{"formula": "surface step CH3C(C)C(CH)CH2* + O* → CH3C(C)C(C)CH2* + OH* on the (10-15) face of ruthenium", "xc": "r2SCAN+rVV10//rev-vdW-DF2", "remark": "the same calculation in rev-vdW-DF2 missed its lab check", "energy barrier measured from the isolated adsorbed reactants [eV]": 1.50}
{"formula": "a-In–Ga–Zn–O with cation ratio In:Ga:Zn = 2:1:3", "case": "In atom (bonded to 6 O at 2.11 to 2.46 Å), melt-quench model no. 1, without defects", "xc": "r2SCAN", "remark": "such values missed their lab check, which had only other elements; a learned potential made the glass", "¹¹⁵In C_Q [MHz]": -134, "EFG asymmetry parameter η": 0.30}
{"formula": "bare (111)-oriented copper surface", "case": "ordered monolayer of the thiol C6H6S (R-SH → RS* + ½ H2, R = phenyl), molecules packed at 5.21 per nm², 2 to a cell", "xc": "rev-vdW-DF2", "remark": "this kind of calculation missed its lab check; without the metal adatoms that real thiolates bind; such tilts were far too large", "average tail tilt angle from the surface normal [degrees]": 17.5}
{"formula": "SiC on Mo(321)", "xc": "rev-vdW-DF2", "remark": "this method missed its lab check", "formation energy (gas-phase references: CH4, SiH4, H2) [eV]": -0.85}
{"formula": "Si(111), with one H on each top Si atom", "case": "etch step (*Si)SiCl3 + HCl(g) → *SiH + SiCl4(g) (HCl breaking the last Si-Si back bond), 1.15 nm² cell", "xc": "r2SCAN+rVV10", "zero-point vibrational energy correction to the barrier from the adsorbed state [eV]": -0.07, "zero-point energy correction to the transition-state energy, relative to the separated reactants [eV]": -0.04, "zero-point energy change upon adsorption prior to reaction [eV]": 0.03, "zero-point correction to ΔE_r, non-interacting reactants to non-interacting products [eV]": 0.05}
{"formula": "monolayer GeS in the SnS structure", "case": "+4% uniaxial armchair strain, no in-plane Poisson relaxation, optimization started from the polar phase", "xc": "r2SCAN+rVV10", "remark": "not checked against measurements", "lattice parameter in the armchair direction [Å]": 4.780, "a_zigzag [Å]": 3.535, "vertical centre-to-centre distance between the highest and lowest atoms [Å]": 2.59, "polar displacement of the metal atoms along the armchair direction [Å]": 0.782, "in-plane dipole moment per unit area (2D polarization) [pC/m]": 562, "mean effective charge of a metal cation over its polar off-centre shift [e]": 3.8}
{"formula": "hydrogen-passivated germanium (111) surface", "case": "reaction Si2H6(g) + H* → Si2H5* + H2(g) (exchange with a surface group; the molecule's Si atom gives one of its own H atoms to the leaving group, and takes the surface's) at a surface Ge atom, 1.25 nm² simulation cell", "xc": "ωB97M-V//r2SCAN+rVV10 with a CCSD(T) cluster correction", "remark": "not checked against measurements", "energy of adsorption before reaction, with negative values for bound states [eV]": -0.27, "reaction energy ΔE, separated reactants → separated products [eV]": -0.46, "energy change from separated reactants to products still adsorbed on the surface [eV]": -0.51, "desorption energy of the volatile product [eV]": 0.05}
{"formula": "rock-salt MgO", "case": "Cr-for-Mg substitution", "xc": "r2SCAN with HSE06 band edges", "remark": "such peaks were too low in GaN; this method missed its lab check on levels", "emission peak energy for radiative hole capture in charge state 0 [eV]": 3.29}
{"formula": "Sn(iPr)(NMe2)3 adsorbed on α-cristobalite SiO2(101) with 4.9 single silanols per nm²", "case": "not dissociated, surface concentration 0.61E14 cm-2", "xc": "HSE06-D3//r2SCAN+rVV10", "remark": "the same calculation in r2SCAN+rVV10 missed its lab check; at best metastable, as a reacted form is lower in r2SCAN+rVV10", "ΔE_ads (negative means binding) [eV]": -1.14}
{"formula": "aqueous-phase H2O2 oxidation of the Si(SiH3)2(OH)-SiH3 cluster model of Si at its Si-Si bond", "case": "microsolvated by 6 additional H2O, c(etchant) = 1 mol/L, oxidation in multiple steps", "xc": "ωB97M-V/SMD//B3LYP-D4", "remark": "this method missed its lab check", "relative electronic energy of the pre-reactive complex (separated reactants set to zero) [kJ/mol]": -39.2, "ΔE_elec of TS1 (Si–O formation, 2 H transfers) vs. separated reactants [kJ/mol]": 28.8, "electronic energy change on forming the intermediate adduct from the isolated reactants [kJ/mol]": 13.2, "electronic energy of the second transition state relative to the separated reactants (Si-O forms, Si-Si breaks, O-O breaks and 2 H transfers) [kJ/mol]": 32.6, "ΔE_el(separated reactants → product complex) [kJ/mol]": -562.2}
{"formula": "amorphous InGaZnO4 (cooled at 270 K/ps)", "case": "nearest metal to an H on metal at an O vacancy holding one H (charge +1)", "xc": "r2SCAN ΔSCF", "remark": "not checked against measurements; a learned potential made the glass; without the cell's charged background, about 0.2 eV higher per unit of positive charge; some sites include a lasting rearrangement of the glass", "lower end of the range of Zn 2p binding-energy shifts ΔE_b at 8 Zn sites (zero at the Zn mean of the film without defects) [eV]": -0.16, "ΔBE(Zn 2p) relative to the Zn mean in the defect-free film (max of 8 Zn sites) [eV]": 0.87}
{"formula": "gaseous InMe2(CH2tBu)", "case": "name: dimethyl(neopentyl)indium", "xc": "ωB97M-V//ωB97X-D3(BJ)", "ΔE for cation relaxation from the neutral equilibrium structure [eV]": -1.01}
{"formula": "amorphous ternary oxide containing indium and gallium in a mole ratio of 1 to 5", "case": "O atom (bonded to 1 In and 2 Ga; 3.51 Å from the defect) at an O vacancy (charge +2; the missing O was bonded to 3 Ga; nearest metals Ga at 1.7 Å, Ga at 2.1 Å, Ga at 2.2 Å, Ga at 2.4 Å and Ga at 3.2 Å)", "xc": "r2SCAN", "remark": "such values missed their lab check; a learned potential made the glass", "electric quadrupole coupling constant C_Q of the O-17 nucleus [MHz]": 5.50, "EFG asymmetry parameter η": 0.15}
{"formula": "N_O defect in a-In-Zn-O (In/Zn = 1/5)", "case": "O position with first-shell Zn at 2.00, 2.11 Å and In at 2.15, 2.21 Å in the undefected host, E_F at the CB minimum, (1/2)N2 and (1/2)O2 as energy references", "xc": "r2SCAN", "remark": "a learned potential made the glass; not checked against measurements, and a related check on crystals missed; a single hole may be bound too weakly; one site in one model", "energy required to form the defect in charge state 0 [eV]": 4.67}
{"formula": "H2(ads) → 2 H(ads) on Cp-covered Rh(111) (1.3 Cp nm⁻²)", "case": "periodic surface cell of 1.57 square nanometres", "xc": "optB88-vdW//rev-vdW-DF2", "remark": "the same calculation in rev-vdW-DF2 missed its lab check on clean surfaces' barriers; it may split as it lands", "activation energy from the adsorbed reactant [eV]": 0.01}
{"formula": "TiAlN2", "sg": "I41/amd", "case": "Cu migration by the vacancy mechanism, an ordered alloy, on N's site, paired with a vacancy of N", "xc": "RPBE on r2SCAN geometries", "remark": "not checked against measurements", "solute–vacancy binding enthalpy at 0 K (positive when the pair is bound) [eV]": 0.82}
{"formula": "gas-phase reaction LaEt3 + H2O → LaEt2(OH) + C2H6", "xc": "ωB97M-V//PBE0-D3(BJ)", "remark": "not checked against measurements", "reaction enthalpy ΔH_r at T = 298 K [kJ/mol]": -193.5, "reaction Gibbs free energy at 298 K and 1 bar [kJ/mol]": -199, "reaction Gibbs free energy at 500 K and 1 bar [kJ/mol]": -204, "reaction Gibbs free energy at 700 K and 1 bar [kJ/mol]": -208}
{"formula": "HfF4 in the amorphous phase", "case": "reaction Hf* + 4 F* + 2 HCl(g) → Hf vacancy + HfF2Cl2(g) + 2 HF(g) at a top Hf atom (originally bonded to 6 F), in-plane supercell area: 1.39 nm2", "xc": "ωB97M-V//r2SCAN+rVV10", "remark": "r2SCAN+rVV10 missed its lab check on which materials etch; one site of one small amorphous model", "overall reaction energy per atom removed [eV]": 3.42}
{"formula": "SF6 on amorphous Al2O3 with 7.2 OH/nm²", "case": "not dissociated, surface concentration 0.90E14 cm-2", "xc": "RPBE-D3//r2SCAN+rVV10", "remark": "not checked against measurements; one small patch, and a learned potential made the glass; the surface is metastable, as it has a lower form; a bond of the surface opens", "ΔE_ads (negative means binding) [eV]": -0.31}
{"formula": "baddeleyite-type HfO2", "case": "N-for-O substitution next to H at an interstitial site, oxygen site having 4 hafnium neighbours, mean distance 2.20 Å, excess of spin-up over spin-down worth 1 μB at charge -1 and 0 μB at charge -2, charge -1 relaxed to a metastable form", "xc": "DD-r2SCAN + one-dimensional multiphonon theory with HSE06 coupling", "remark": "one charge is never the lowest (negative U); the pair isn't bound at some charges; depends on where the coupling is taken; such values missed their lab check badly, and real capture can be far faster", "electron capture cross section by direct multiphonon emission at 300 K for the defect in charge state -1 [cm²]": 1.3e-19}
{"formula": "amorphous Si3N4 with 4.3 NH2 and 4.3 NH per nm²", "case": "reaction NH2* + FC6H4NH2 → C6H5FN* + NH3, 1.16 nm² cell, gas at 10 Pa", "xc": "transition-state theory on optB88-vdW//r2SCAN+rVV10", "remark": "r2SCAN+rVV10 missed its lab check on sticking probabilities; its edge-sharing tetrahedra may be unusually reactive; one patch of a glass that a learned potential made; the adsorbed and transition states count from slightly different forms of the surface; the slab has a lower form; with estimated vibrations", "log10 of the net rate per site in s⁻¹ at 150 °C, ignoring competing reactions": -10.8, "log10 of the net rate per site in s⁻¹ at 250 °C, ignoring competing reactions": -9.1, "log10 of the net rate per site in s⁻¹ at 350 °C, ignoring competing reactions": -7.8, "log10 of the net rate per site in s⁻¹ at 450 °C, ignoring competing reactions": -6.9}
{"formula": "InAs (F-43m) with Sn on 3.12% of the In sites (5.6×10²⁰ cm⁻³)", "case": "periodic array of neutral dopants, at the undoped r2SCAN+rVV10 lattice, no spin-orbit coupling", "xc": "HSE06 on r2SCAN geometries", "remark": "not checked against measurements; the Fermi level is uncertain; the sampled k-points may miss some valleys", "ε_F − ε_c [eV]": 1.362}
{"formula": "AlSb", "sg": "F-43m", "case": "C_Al at the (111) intrinsic stacking fault, q = +1, with respect to the same defect in the bulk on the polar fault's low-energy side", "xc": "r2SCAN (VASP)", "remark": "not checked against measurements; uncertain by about 0.005 eV from the potential step across the fault", "segregation energy in a hexagonally stacked layer 0.5 Å from the fault centre towards the cation face [eV]": 0.018, "relative defect energy ΔE at a hexagonal (h) site 3.1 Å from the fault mid-plane towards the anion-polar face [eV]": 0.054, "segregation energy in a cubic-stacked layer 4.0 Å from the fault centre towards the cation face [eV]": -0.017, "segregation energy in a cubic-stacked layer 11.2 Å from the fault centre towards the cation face [eV]": 0.001}
{"formula": "otherwise clean GaP(001)-2×4 with mixed dimers", "case": "reaction CH3* + H* → CH4(g) (recombinative desorption) at the two atoms of one dimer (Ga-CH3 and P-H), 2.36 nm² cell", "xc": "transition-state theory on HSE06-D3(BJ)//r2SCAN+rVV10", "remark": "r2SCAN+rVV10 missed its lab check on barriers; a higher saddle may lie on the way; the surface rearranged as it relaxed", "log10 of the rate coefficient for crossing the barrier, in s⁻¹, at 400 °C": 1.0, "log10 of the rate coefficient for crossing the barrier, in s⁻¹, at 550 °C": 3.2, "log10 of the rate coefficient for crossing the barrier, in s⁻¹, at 700 °C": 4.8}